Within PBEsol, rhombohedral CdZn4S5 in R3m (under +1.8% shear between [0001] and [11-20]) is found to have an energy difference ΔE with respect to the unstrained lattice of 0.502 meV per atom and a shearing stress of 0.441 GPa.
AgInTe2 in I-42d (+2.25% uniaxial strain along [110]) was studied in r2SCAN+rVV10, where its energy difference ΔE with respect to the unstrained lattice equals 1.968 meV per atom and its longitudinal stress in uniaxial tension (+) or compression (−) equals 0.839 GPa.
Within EAM (force field), orthorhombic PdPt5Ag2 in Immm (uniaxial [001] strain of -0.8%) is found to have an energy difference ΔE with respect to the unstrained lattice of 0.362 meV per atom and a longitudinal stress in uniaxial tension (+) or compression (−) of -0.969 GPa.
Within SCAN+rVV10, monoclinic TlAuI2 in C2/m (uniaxial [001] strain of -0.5%) is found to have an energy difference ΔE with respect to the unstrained lattice of -0.183 meV per atom and a longitudinal stress in uniaxial tension (+) or compression (−) of 0.134 GPa.
Within PBEsol, tetragonal AgCuHgSnS4 in I-4 (biaxially strained by +0.5% in the (100) plane) is found to have an energy difference ΔE with respect to the unstrained lattice of 0.179 meV per atom and a mean in-plane stress σ∥ (positive = tensile) of 0.263 GPa.
Within SevenNet-0 (machine-learned potential), rhombohedral SrPbSn2O6 in R3 (uniaxial [0001] strain of +1.6%) is found to have an energy difference ΔE with respect to the unstrained lattice of 0.763 meV per atom and a longitudinal stress in uniaxial tension (+) or compression (−) of 0.954 GPa.
Within PET-OMat-S (machine-learned potential), zinc-blende gallium antimonide in F-43m (biaxially strained by +0.8% in the (111) plane) is found to have an energy difference ΔE with respect to the unstrained lattice of 1.261 meV per atom and a mean in-plane stress σ∥ (positive = tensile) of 0.824 GPa.
Within r²SCAN, wurtzite zinc oxide in P63mc (under biaxial strain of +1.6% in the (11-20) plane, other dimensions fixed) is found to have an energy difference ΔE with respect to the unstrained lattice of 5.993 meV per atom and a mean in-plane stress σ∥ (positive = tensile) of 4.865 GPa.
α-SnS in Pnma (-2.25% biaxial strain in the (001) plane) was studied in PBEsol (remark: doubtful: it relaxed to a cell whose proportions differ from the given one's by over 8%), where its energy difference ΔE with respect to the unstrained lattice equals 4.609 meV per atom and its mean in-plane stress σ∥ (positive = tensile) equals -1.366 GPa.
cubic magnesium telluride in F-43m (uniaxial [001] strain of -1%) was studied in PBEsol+D3(BJ)-ATM, where its energy difference ΔE with respect to the unstrained lattice equals 0.174 meV per atom and its longitudinal stress in uniaxial tension (+) or compression (−) equals -0.169 GPa.
Within PET-OMat-S (machine-learned potential), cubic FeNbF6 in Fm-3m (biaxially strained by +1% in the (001) plane) is found to have an energy difference ΔE with respect to the unstrained lattice of 1.723 meV per atom and a mean in-plane stress σ∥ (positive = tensile) of 1.550 GPa.
wurtzite cadmium sulfide in P63mc (uniaxial [0001] strain of +1%) was studied in PBEsol, where its energy difference ΔE with respect to the unstrained lattice equals 0.509 meV per atom and its longitudinal stress in uniaxial tension (+) or compression (−) equals 0.668 GPa.
NiSn4 in I4/mmm (+1.2% biaxial strain in the (001) plane) was studied in MACE-MPA-0 (machine-learned potential), where its energy difference ΔE with respect to the unstrained lattice equals 2.988 meV per atom and its mean in-plane stress σ∥ (positive = tensile) equals 1.603 GPa.
tetragonal tungsten trioxide in P-421m (biaxially strained by -2.25% in the (100) plane) was studied in PBEsol, where its energy difference ΔE with respect to the unstrained lattice equals 4.562 meV per atom.
Within mBEEF, tetragonal B2NP in P-4m2 (biaxially strained by -1.5% in the (110) plane) is found to have an energy difference ΔE with respect to the unstrained lattice of 7.569 meV per atom and a mean in-plane stress σ∥ (positive = tensile) of -9.127 GPa.
monoclinic Cu2CdGeSe3Te in Cm (uniaxial [010] strain of +0.5%) was studied in MACE-MPA-0 (machine-learned potential), where its energy difference ΔE with respect to the unstrained lattice equals 0.099 meV per atom and its longitudinal stress in uniaxial tension (+) or compression (−) equals 0.249 GPa.
tetragonal Li2TlAlSe4 in I-4 (under biaxial strain of -3% in the (001) plane, other dimensions fixed) was studied in MS2, where its energy difference ΔE with respect to the unstrained lattice equals 11.94 meV per atom and its mean in-plane stress σ∥ (positive = tensile) equals -2.660 GPa.
Within PET-MAD-S 1.6 (machine-learned potential), cubic HfPtSi in F-43m (uniaxial [001] strain of -2%) is found to have an energy difference ΔE with respect to the unstrained lattice of 3.574 meV per atom and a longitudinal stress in uniaxial tension (+) or compression (−) of -3.114 GPa.
tetragonal MgCdHg2Se4 in I-42m (uniaxial [100] strain of +0.8%) was studied in PBEsol, where its energy difference ΔE with respect to the unstrained lattice equals 0.130 meV per atom and its longitudinal stress in uniaxial tension (+) or compression (−) equals 0.189 GPa.
orthorhombic BaAlGaSe4 in Ama2 (uniaxial [001] strain of +3%) was studied in PET-OMat-S+D3(BJ) (machine-learned potential), where its energy difference ΔE with respect to the unstrained lattice equals 5.255 meV per atom and its longitudinal stress in uniaxial tension (+) or compression (−) equals 1.986 GPa.
Within SOGGA11, monoclinic niobium pentoxide in C2/m (uniaxial [100] strain of -0.8%) (remark: doubtful: it relaxed to a cell whose proportions differ from the given one's by over 8%) is found to have an energy difference ΔE with respect to the unstrained lattice of 0.399 meV per atom and a longitudinal stress in uniaxial tension (+) or compression (−) of -0.402 GPa.
Within r²SCAN, monoclinic Sr3CaSe8 in P2 (uniaxial [001] strain of +2.4%) is found to have an energy difference ΔE with respect to the unstrained lattice of 1.463 meV per atom and a longitudinal stress in uniaxial tension (+) or compression (−) of 0.678 GPa.
Within BEEF-vdW, MgGa2GeN4 in I-42m (-0.5% uniaxial strain along [001]) is found to have an energy difference ΔE with respect to the unstrained lattice of 0.127 meV per atom and a longitudinal stress in uniaxial tension (+) or compression (−) of -0.624 GPa.
zinc gallate spinel (uniaxial [110] strain of +1.5%) was studied in PBEsol, where its energy difference ΔE with respect to the unstrained lattice equals 1.595 meV per atom and its longitudinal stress in uniaxial tension (+) or compression (−) equals 3.280 GPa.
Zn3TeS2 in I212121 (+2% biaxial strain in the (001) plane) was studied in PBEsol, where its energy difference ΔE with respect to the unstrained lattice equals 5.345 meV per atom and its mean in-plane stress σ∥ (positive = tensile) equals 2.122 GPa.
Within r2SCAN+rVV10, α-magnesium sesquicarbide (biaxially strained by -2.4% in the (001) plane) is found to have an energy difference ΔE with respect to the unstrained lattice of 9.490 meV per atom and a mean in-plane stress σ∥ (positive = tensile) of -4.958 GPa.
rhombohedral Zn3S2Se in R3m (under biaxial strain of +4.5% in the (0001) plane, other dimensions fixed) was studied in PBEsol, where its energy difference ΔE with respect to the unstrained lattice equals 36.79 meV per atom and its mean in-plane stress σ∥ (positive = tensile) equals 6.429 GPa.
Within MS-B86bl, tetragonal perovskite lead titanate (-3.6% [100] uniaxial strain, lateral dimensions fixed) is found to have an energy difference ΔE with respect to the unstrained lattice of 12.10 meV per atom and a longitudinal stress in uniaxial tension (+) or compression (−) of -7.456 GPa.
monoclinic Cu2ZnSnSe3Te in Cm (biaxially strained by -2.4% in the (001) plane) was studied in PET-MAD-S 1.6 (machine-learned potential), where its energy difference ΔE with respect to the unstrained lattice equals 5.974 meV per atom and its mean in-plane stress σ∥ (positive = tensile) equals -1.677 GPa.
tetragonal Al3PAs2 in I-4m2 (under biaxial strain of +1.6% in the (110) plane, other dimensions fixed) was studied in r²SCAN, where its energy difference ΔE with respect to the unstrained lattice equals 6.229 meV per atom and its mean in-plane stress σ∥ (positive = tensile) equals 2.752 GPa.
Within GFN1-xTB (tight binding), InAl3As4 in P-43m (+1.6% uniaxial strain along [001]) is found to have an energy difference ΔE with respect to the unstrained lattice of 0.642 meV per atom and a longitudinal stress in uniaxial tension (+) or compression (−) of 0.584 GPa.
Within r2SCAN+SOC, cotunnite HfO2 in Pnma (-2.4% biaxial strain in the (001) plane) is found to have an energy difference ΔE with respect to the unstrained lattice of 17.36 meV per atom and a mean in-plane stress σ∥ (positive = tensile) of -12.19 GPa.